Computed values

copper germanium telluride (Cc, no. 9), Pb_Ge center, 1 in every 6 substituted; HSE06; DOS near EF (about ±0.4 eV) 0.076 states/eV per atom
Hf4TiC2N3 (Immm), (001) surface, 7.9 Å film; TM; DOS near EF (about ±0.2 eV) 0.414 states/eV per atom
ScTlGeCl₆ (112̄0) surface (P312, no. 149), thickness t = 6.7 Å; HSE06; calculated bandgap energy 4.68 eV
CrMoCN (P-3m1); PET-OMat-S (machine-learned potential); elastic stiffness constant C44 277.9 GPa; Poisson's ratio (Voigt–Reuss–Hill average) 0.218; speed of sound (longitudinal, polycrystalline) 9.402 km s⁻¹; vt (polycrystal) 5.648 km s⁻¹; θD from the mean sound velocity 888.4 K
Ca₂PdZn₃Al₄ (P4̄m2, no. 115), neutral V_Al center (site 1 of 3), 30-site supercell, all Δμ = 0 relative to the elemental phases; r2SCAN+SOC (remark: doubtful: it includes the strain energy of another functional's geometry); formation enthalpy 1.78 eV
L12 Fe₃Ge, Be_Ge center, 1 in every 8 substituted; HSE06; DOS near EF (about ±0.4 eV) 0.406 states/eV per atom; near-EF spin polarization -36.69 %; M_tot per cell 67.8 μ_B; highest spin magnetic moment among all atomic sites 3.024 μ_B
chalcopyrite copper gallium disulfide; HSE06; calculated bandgap energy 2.18 eV; vs measured: band gap = 2.4 eV
ZrSnSe₄ (P2₁/m, no. 11), two-dimensional crystal, 2 layers thick; HSE06+D3; E_vac − E_CBM 5.07 eV